amorphous Al2O3 with 7.2 OH per nm², reaction [C4H7O2]* + MoO2Cl2 → Cl* + [C4H7O2]MoO2Cl* at a full inhibitor layer of butanoic acid (bound by nPrCOOH + OH* → C4H7O2* + H2O; 4.5 per nm²), 1.11 nm² cell, gas at 10 Pa
functional: transition-state theory on HSE06-D3(BJ)//r2SCAN+rVV10
remark: not checked against measurements; an unconfirmed saddle; in the adsorbed product the ligand only bridges to the surface; one patch of a glass that a learned potential made; the product can fall back, so it assumes a further step that takes 1 s; the slab has a lower form; with estimated vibrations
log10 of the net rate per site in s⁻¹, ignoring competing reactions (250 °C): -18.5
log10 of the net rate per site in s⁻¹, ignoring competing reactions (400 °C): -17.4
log10 of the net rate per site in s⁻¹, ignoring competing reactions (550 °C): -16.6

O_i in a-In-Ga-Zn-O (In:Ga:Zn = 1:1:2), site hosting a peroxide anion at net defect charge 0, cation–O distances 1.94 Å (Ga), 1.98 and 2.24 Å (both Zn) for one atom, 2.09 and 2.22 Å (both Zn) for the other
functional: HISS
remark: a learned potential made the glass; not checked against measurements, and a related check on crystals missed; a single hole may be bound too weakly; one site in one model
transition level below conduction band (0/-1): 0.94 eV
transition level below conduction band (-1/-2): 2.13 eV
transition level above valence band (0/-1): 2.43 eV
transition level above valence band (-1/-2): 1.24 eV

gas-phase reaction SiMe3(Me-amd) → SiMe2(Me-amd) + Me, Me-amd: N,N'-dimethylacetamidinato
functional: r2SCAN-D4//PBE0-D3(BJ)
bond dissociation enthalpy at 298 K: 324.3 kJ/mol

amorphous phase of InGaZnO₄ (270 K/ps quench), O atom (bonded to 2 In and 1 Ga at 1.84 to 2.16 Å), quenched structure 7, no defects
functional: r2SCAN meta-GGA
remark: such values missed their lab check; a learned potential made the glass
quadrupole coupling C_Q of ¹⁷O: 5.58 MHz
field-gradient asymmetry η: 0.14

an adatom of Ti on free-standing monolayer PdSe2 (pentagonal)
functional: HSE06 hybrid DFT
remark: such values missed their lab check
transition level above valence band (+1/0): 0.61 eV
transition level below conduction band (+1/0): 1.60 eV
transition level relative to the vacuum level (+1/0): -5.37 eV
transition level above valence band (0/-1): 1.61 eV
transition level below conduction band (0/-1): 0.60 eV
transition level relative to the vacuum level (0/-1): -4.37 eV

wurtzite GaN [P63mc], interstitial Ga, net spin 1 μB at charge +2 and 0 μB at charge +1
functional: HSE06 + one-dimensional multiphonon theory
remark: one vibration describes it poorly; such values missed their lab check badly, and real capture can be far faster
direct multiphonon capture cross-section at 300 K (hole capture at charge +1): 8.3e-23 cm²
direct multiphonon capture cross-section at 150 K (hole capture at charge +1): 1.8e-24 cm²
direct multiphonon capture cross-section at 450 K (hole capture at charge +1): 1.1e-21 cm²
direct multiphonon capture coefficient at 300 K (hole capture at charge +1): 8.4e-16 cm³/s
activation energy of the capture cross-section near 300 K (hole capture at charge +1): 0.16 eV

IrO₂ [No. 136]
functional: RPBE + Boltzmann transport
remark: the same calculation in r2SCAN missed its lab check
phonon-limited resistivity at 373 K (along a): 12.2 μΩ cm
phonon-limited resistivity at 373 K (along c): 19.9 μΩ cm
phonon-limited resistivity at 373 K (averaged over directions): 14.0 μΩ cm

gas-phase EI fragmentation RhH(CO) + e⁻ → [Rh(CO)]⁺ + H + 2e⁻
functional: PBE0-D3(BJ)//ωB97X-D3(BJ)
remark: not checked against measurements
thermochemical threshold energy at 0 K: 10.50 eV

MgAl₂O₄ (amorphous), reaction Mg-O + H2O → Mg-OH + H-O of one molecule with one Mg-O bond, at one 2.14 Å bond picked for a low product, with the attacked Mg bonded to 5 O, and the leaving O to 2 Al and 2 Mg at angles of 106°, 116° and 130° to the bond
functional: r2SCAN on r2SCAN+rVV10 geometries
remark: barely checked against measurements; a learned potential made the glass; other bonds change too; probably about 0.2 eV too low, to judge by coupled cluster on molecules; the search is unsure in glasses with a metal; includes a lasting rearrangement of the glass
transition-state energy (relative to the free gas and the empty glass): 0.30 eV

gaseous Al(OAc)3, name: tris(acetato)aluminium
functional: ωB97M-V//ωB97X-D3(BJ)
remark: not checked against measurements; the ion is at best metastable
adiabatic electron affinity (the anion is rearranged): -0.59 eV
anion vertical detachment energy (the anion is rearranged): 2.15 eV

reaction cyclo[CH2CH2CHCHCH]* → CpH* + H* on Si-terminated HfSi(210) (axes b < c < a)
functional: r2SCAN+rVV10//rev-vdW-DF2
remark: the same calculation in rev-vdW-DF2 missed its lab check
activation barrier from the adsorbed reactant: 0.69 eV

InGaZnO₄:Si (R3m) at a doping concentration of 7.7×10²⁰ cm⁻³ (6.25% of Zn replaced), periodically doped crystal, Ga and Zn segregated by layer, neutral dopants in a Cs configuration, cell held at the pristine r2SCAN size and shape, no spin-orbit interaction
functional: r2SCAN meta-GGA
remark: the same calculation in HSE06 missed its lab check
optical effective mass along c (undoped host with as many electrons in rigid bands): 0.606 m_e
optical effective mass perpendicular to c (undoped host with as many electrons in rigid bands): 0.458 m_e